First-principles data

O-precovered Mo(110) (θ = 0.5 ML, threefold hollows, 2×1 structure), HfCl4 adsorbed on a full inhibitor layer of aniline (bound by aniline → C6H6N* + ½ H2; 3.9 per nm²), surface cell area 1.82 nm² by rev-vdW-DF2//r2SCAN+rVV10 (remark: not checked against measurements) => molecular E_ads, negative for exothermic adsorption -0.46 eV
bare copper(111), H2O adsorbed on a full inhibitor layer of 1,2,4-triazole (bound by triazole → C2H2N3* + ½ H2; 5.4 per nm²), 10 Pa gas pressure, 1.48 nm² cell by transition-state theory on rev-vdW-DF2//r2SCAN+rVV10 (remark: r2SCAN+rVV10 missed its lab check on layers' densities and losses; includes a rearrangement of the surface) => lg θeq for molecular adsorption at 250 °C, with no reactions considered -11.3
amorphous HfO2 with 6.7 OH/nm², reaction O-H* + Y(MeCp)3 → O-Y(MeCp)2* + MeCpH (Y(MeCp)3 = tris(methylcyclopentadienyl)yttrium) at a full inhibitor layer of aniline (bound by aniline + OH* → C6H6N* + H2O; 4.2 per nm²), surface cell area 1.19 nm² by r2SCAN+rVV10 (remark: not checked against measurements; a surface atom is drawn up, over an unknown barrier; from a constrained structure, not a true saddle; one patch of a glass that a learned potential made) => apparent barrier (transition state vs. separated reactants) 2.54 eV, ΔE‡ (from the adsorbed state) 3.41 eV, transition-state energy difference between the inhibited and uninhibited surfaces (inhibited − uninhibited, each at its best site) 3.52 eV
pristine TiN(100), tricarbonyl(trimethylenemethane)ruthenium adsorbed on a full inhibitor layer of diethyl disulfide (bound by Et2S2 → 2 C2H5S*; 2.8 per nm²), 10 Pa gas pressure, 1.78 nm² cell by transition-state theory on rev-vdW-DF2//r2SCAN+rVV10 (remark: not checked against measurements; its electronic state is in doubt; with estimated vibrations) => lg θeq for molecular adsorption at 250 °C, with no reactions considered -10.6
amorphous SiO2 with 4.1 OH/nm², (ethylcyclopentadienyl)(pyrrolyl)ruthenium adsorbed on a full inhibitor layer of (dimethylamino)trimethylsilane (bound by SiMe3(NMe2) + H* → SiC3H9* + C2H7N; 2.8 per nm²), less one molecule per cell,, surface cell area 1.45 nm² by transition-state theory on HSE06-D3(BJ)//r2SCAN+rVV10 (remark: not checked against measurements; one patch of a glass that a learned potential made; the slab has a lower form; with estimated vibrations) => Ea(molecular desorption, 250 °C) in the Arrhenius rate law 0.67 eV, lg(k_des/s⁻¹), molecular desorption, T = 150 °C 9.9, lg(k_des/s⁻¹), molecular desorption, T = 250 °C 11.5, lg(k_des/s⁻¹), molecular desorption, T = 350 °C 12.5
bare tungsten(110), tricarbonyl(cycloheptatriene)molybdenum adsorbed on a full inhibitor layer of ethanol (bound by EtOH → C2H5O* + ½ H2; 6.7 per nm²), surface cell area 1.48 nm² by rev-vdW-DF2//r2SCAN+rVV10 (remark: not checked against measurements) => molecular E_ads, negative for exothermic adsorption -0.52 eV
bare Ru(0001), reaction [C2H3O2]* + Ru(acac)2(CO)2 → [C2H3O2]Ru(acac)2(CO)* + CO (Ru(acac)2(CO)2 = bis(acetylacetonato)dicarbonylruthenium) at a full inhibitor layer of acetic acid (bound by AcOH → C2H3O2* + ½ H2; 7.6 per nm²), 1.57 nm² cell, gas at 10 Pa by transition-state theory on r2SCAN+rVV10 (remark: not checked against measurements; a higher saddle may lie on the way; from a constrained structure, not a true saddle; with estimated vibrations) => log10(r_net / s⁻¹) per site at 150 °C, competing reactions neglected -30.4, log10(r_net / s⁻¹) per site at 250 °C, competing reactions neglected -25.3, log10(r_net / s⁻¹) per site at 350 °C, competing reactions neglected -21.8
bare WC(0001), W termination, reaction C4H12NSi* → CH3* + C3H9NSi* at a full inhibitor layer of (dimethylamino)trimethylsilane (bound by SiMe3(NMe2) → SiC4H12N* + CH3*; 1.1 per nm²), surface cell area 0.88 nm² by r2SCAN+rVV10 (remark: this method missed its lab check on layers' densities and losses) => activation energy (E_act) 0.99 eV
OH-terminated a-MoO3 (4.1 OH/nm²) as a model for molybdenum native oxide, reaction MoCl5 → MoCl4* + Cl* at a full inhibitor layer of butylphosphonic acid (bound by BuPO3H2 + OH* → PC4H10O3* + H2O; 3.4 per nm²), surface cell area 1.46 nm² by rev-vdW-DF2//r2SCAN+rVV10 (remark: not checked against measurements; a product has no bond to the surface, and might desorb; a surface atom is drawn up, over an unknown barrier; may be too low, as electrons probably enter the slab's coarsely sampled conduction band; one patch of a glass that a learned potential made) => reaction energy with the products still adsorbed, referenced to the separated reactants -1.54 eV
amorphous Si3N4 surface with 4.3 NH2 nm⁻² and 4.3 NH nm⁻², reaction Si(NCO)4 → SiC4N4O4* (in which the surface's Si-N bond parts), surface cell area 1.16 nm² by HSE06-D3(BJ)//r2SCAN+rVV10 (remark: r2SCAN+rVV10 missed its lab check on barriers; its edge-sharing tetrahedra may be unusually reactive; one patch of a glass that a learned potential made; the reference surface relaxed to a lower form; the slab has a lower form; the surface rearranged as it relaxed) => apparent barrier (transition state vs. separated reactants) -0.34 eV
Si0.5Ge0.5(100), with OH on each dimer's Si and H on its Ge, on alternate sides of the row, reaction Ge-H* + MoOCl4 → Ge-MoOCl3* + HCl, 1.22 nm² cell by HSE06-D3(BJ)//r2SCAN+rVV10 (remark: not checked against measurements; one random arrangement of the alloy) => reaction energy with the products still adsorbed, referenced to the separated reactants -1.32 eV, overall reaction energy, separated reactants to separated products -1.31 eV, reaction energy for desorption of the gaseous product 0.01 eV
amorphous Al2O3 with 7.2 OH/nm², reaction [C6H6N]* + InMe3 → Me* + [C6H6N]InMe2 (InMe3 = trimethylindium) at a full inhibitor layer of aniline (bound by aniline + OH* → C6H6N* + H2O; 4.5 per nm²), 10 Pa gas pressure, 1.11 nm² cell by transition-state theory on rev-vdW-DF2//r2SCAN+rVV10 (remark: not checked against measurements; one patch of a glass that a learned potential made; the slab has a lower form; with estimated vibrations) => base-10 logarithm of the unimolecular rate constant from the adsorbed state in s⁻¹ at 250 °C -12.0
bare Ru(0001) vs. a-Al2O3 (7.2 OH/nm²), initial uptake of bis(acetylacetonato)dicarbonylruthenium with no inhibitor, precursor partial pressure 10 Pa by transition-state theory on rev-vdW-DF2//r2SCAN+rVV10 (no better than guessing on published processes) (remark: this method missed its lab check on sticking probabilities; first steps on ideal surfaces, not a film's selectivity; one patch of a glass that a learned potential made; the slab has a lower form; this approach missed its lab check on selectivity; uptake on Ru(0001) may be too high) => log10 of the uptake rate ratio of Ru(0001) to Al2O3 at 150 °C 13.6, log10 of the uptake rate ratio of Ru(0001) to Al2O3 at 250 °C 11.8, log10 of the uptake rate ratio of Ru(0001) to Al2O3 at 350 °C 10.9